We ran one-shot HSE06 on r2SCAN+rVV10 orbitals and geometries on a free-standing (112) slab of tetragonal (P42/nmc) ZrO2 with 6 cation layers (Miller indices referred to a 3.6 × 3.6 × 5.2 Å cell, clean surface, symmetry-constrained) (remark: not checked against measurements; keeps its phase only while its symmetry is held; the k-mesh can miss a band edge) and found that its ionisation energy (mean of both faces) is 6.30 eV, its electron affinity (mean of both faces) is 1.19 eV and its calculated band gap (counting any surface states) is 5.11 eV.